Calculated properties

Within PBEsol on r2SCAN geometries, vacancy-mediated migration of zinc in Ru2Al3 (I4/mmm, no. 139) (Ru-substitutional, in a pair with V_Ru, rich limits at Δμi = 0 or zero vacancy formation energy, whichever is reached first, without other compounds) (remark: the same calculation in r2SCAN missed its lab check; an upper bound; diffusion in real samples may be far faster) is found to have an activation energy of diffusion with equilibrium vacancies, Ru-rich of 5.34 eV and an activation energy of diffusion with equilibrium vacancies, Al-rich of 3.67 eV.

The reaction CCTBA → CO* + C11H10Co2O5* (dissociative adsorption) on bare TiN(100) (1.16 nm² cell) was studied in r2SCAN+rVV10, where its ZPE contribution to the surface reaction barrier Ea, referenced to the adsorbed reactant equals -0.05 eV, its ZPE correction to the transition state energy, referenced to the separated reactants equals -0.09 eV and its ΔE_ZPE of the product state, referenced to the separated reactants equals -0.04 eV.

Within HSE06 on r2SCAN geometries, wurtzite CdS (P63mc) with I on 2.78% of the S sites (5.5×10²⁰ cm⁻³) (periodic array of neutral dopants, at the undoped r2SCAN+rVV10 lattice, no spin-orbit coupling) (remark: not checked against measurements) is found to have a number of conduction electrons per impurity atom of 1 and a calculated forbidden energy gap of the dopant-free host of 2.215 eV.

Within r2SCAN on r2SCAN+rVV10 geometries, a surface O atom (bonded to H and In, and to Sn of the adsorbate; donating an H bond to O; 0.2 Å above the adsorbate-free surface's top heavy atom) beside the adsorbed product of the step O-Sn(OMe)3* + H2O → O-Sn(OH)(OMe)2* + MeOH (earlier: Sn(OMe)4 monomer binds at O-H and loses OMe as MeOH) on amorphous InGaZnO4 surface with OH at an areal density of 6.9 nm⁻² (θ = 0.86 nm⁻²) (remark: one small patch, and a learned potential made the glass; the surface is metastable, as it has a lower form; the product may have lower forms) is found to have an initial-state Bader charge of O (no core hole) of -1.29 e and an O Bader charge (core-hole state, incl. hole charge) of -0.80 e.

Within r2SCAN with semicore states, a Zn atom (bonded to 4 O at 1.94 to 2.11 Å) in non-crystalline In–Ga–Zn oxide with [In]:[Ga]:[Zn] = 4:1:1 (defect-free, melt-quenched sample 6) (remark: such values missed their lab check; a learned potential made the glass; the sign means little, as η is near 1) is found to have a QCC C_Q for Zn-67 of -17.6 MHz.

Within r²SCAN, heavily doped Ge (Fd-3m) with O substituting for 0.781% of the host atoms (3.4×10²⁰ cm⁻³) (periodic array of neutral dopants, at the undoped r2SCAN lattice, site symmetry mm2, no spin-orbit coupling, conduction band edge taken at L) (remark: not checked against measurements; another form is close in energy, and other methods may prefer it; its carriers are neither clearly free nor bound) is found to have a change in energy on doping of the fourth-lowest level of the split conduction band edge of 0.095 eV and a CB-edge spectral weight in the fourth-lowest split level of 36 %.

A C atom (bonded to O and 2 C) of intact adsorbed hexafluoroacetylacetone (enol) on bare (101) surface of anatase TiO2 (θ = 0.86 nm⁻²) was studied in r2SCAN+rVV10 (remark: at best metastable, as a reacted form is lower), where its bond distance R(C–O) equals 1.33 Å, its min. C-C bond distance equals 1.34 Å, its maximum C–C bond length equals 1.51 Å and its z − z(top heavy atom of the adsorbate-free surface) equals 1.9 Å.

Within r2SCAN+rVV10//rev-vdW-DF2, the reaction Co(CH2CCH2)(CO)* → Co(CO)* + CH2CCH2* on Co(0001) (remark: the same calculation in rev-vdW-DF2 missed its lab check; the saddle has no imaginary mode on a rigid slab; its magnetic state may differ from rev-vdW-DF2's; the top lies below the separated reactants or products) is found to have an activation energy from the adsorbed reactant of 0.51 eV.

adsorbed AlCl3 on IrAl(110) (mixed Al/Ir termination, F precoverage 9.8 nm⁻²) (slab area 1.02 × 10⁻¹⁴ cm² per cell) was studied in rev-vdW-DF2 (remark: the surface itself rearranges; the layer rearranges into a lower form than its reference; an adsorbed state may be short-lived; it may split as it lands; the layer has a lower arrangement that the search missed; the search may have missed a lower arrangement of the layer; may include a further rebuilding of the surface), where its shortest Cl–Al bond length between adsorbate and surface equals 2.55 Å, its shortest Cl–Ir bond length between adsorbate and surface equals 2.48 Å and its max. Al-Cl bond length (adsorbate) equals 2.39 Å.

Within a mean-field microkinetic model on r2SCAN+rVV10//rev-vdW-DF2 (worse than guessing on published processes), the thermal ALD cycle Mo(C6H6)2 / purge / H2 / purge for Mo on Mo(110) (doses: 10 Pa for 2 s then 100 Pa for 10 s, with 5 s purges) (remark: this model missed its lab check; the model has no sink for the precursor's carbon, so any that stays limits growth; self-limited growth, with solid MoC favoured; not yet steady) is found to have a net per-cycle Mo growth at 200 °C of 0.34 atoms/nm².

Within PBEsol on HSE06 geometries, an yttrium–yttrium defect pair (Y(Ge)–Y(Ge)) in α-quartz GeO2 (P3_121, no. 152) (charge -1, spin 1/2, about C1 symmetry, nucleus: O with 2 Ge at 1.73 to 1.80 Å, 2.53 Å from the atom with the most spin) (remark: this charge is never the stable one) is found to have a ¹⁷O Fermi contact term of 5.45 MHz, a uniaxial hyperfine constant b of the oxygen-17 nucleus (A∥ = a + 2b) of -13.1 MHz, a ¹⁷O NQCC of -6.93 MHz and a net spin within the atom's Voronoi cell of 0.076 electrons.

An ordered monolayer of the amine C6H7N (R-NH2 → RNH2*, R = phenyl) on bare (0001) surface of θ-TaN ending in an Ta layer (surface density 3.36 molecules per nm², 1 in each cell) was studied in optB88-vdW on rev-vdW-DF2 geometries (remark: not checked against measurements; noisy by about 0.05 eV), where its Φ_bare equals 5.26 eV.

Si2Cl6 on Co/Si-terminated CoSi(100) in the presence of preadsorbed CO (3.4 × 10¹⁴ cm⁻²) (slab area 1.17 × 10⁻¹⁴ cm² per cell) was studied in rev-vdW-DF2 (remark: this method missed its lab check on clean surfaces; an adsorbed state may be short-lived), where its shift in adsorption energy vs. the clean surface (positive if weaker) equals 0.64 eV.

A native carbon interstitial (C(i)) in C (Fd-3m, no. 227) (charge -2, Cs symmetry, local vibrational mode: the 2nd highest of 3 found about its light atoms) was studied in RPBE at r2SCAN's lattice (remark: the structure may be metastable in r2SCAN), where its ν_harm equals 1581 cm⁻¹.

Al-doped tetragonal (P42/nmc) Hf0.75Zr0.25O2 with Al on 6.25% of cation sites and compensating vacancies on 1.56% of O sites (fully relaxed, single Hf23Zr7Al2O63 SQS) was studied in r2SCAN+rVV10 (remark: the tetragonal cell is distorted, and is tetragonal only on average), where its crystal volume per cation-sublattice site equals 33.01 Å3.

Within HSE06 on r2SCAN geometries, MgZnO2 (Pmc21) with Nb on 6.25% of the Mg sites (1.3×10²¹ cm⁻³) (ordered alloy, periodic array of neutral dopants, at the undoped r2SCAN lattice, no spin-orbit coupling) (remark: not checked against measurements) is found to have a calculated mean energy of the majority-spin in-gap impurity band above the valence band maximum of 3.34 eV, a calculated in-gap impurity band minimum above the VBM (majority spin) of 3.32 eV, a calculated majority-spin in-gap impurity band maximum above the valence band edge of 3.35 eV, an occupied fraction of the impurity-derived majority-spin gap states of 100 %, a fraction of the majority-spin in-gap impurity band localized on Nb of 80 % and a combined contribution of the sites adjacent to the Nb dopant to the spin-majority defect band in the gap of 14 %.